r²SCAN+rVV10 run on R-3c Al2O3 (0001) covered by R-3m GeSb2Te4 (0001) finished: separation work = 0.426 J/m^2, shortest nearest-neighbor distance across the interface = 2.98 Å, interface dipole Δ = -0.716 eV
r²SCAN+rVV10 run on Cmcm ZrSi2 (021) covered by P63/mmc Os (0001) finished: separation work = 4.66 J/m^2, shortest nearest-neighbor distance across the interface = 2.28 Å, V_CPD = 0.477 eV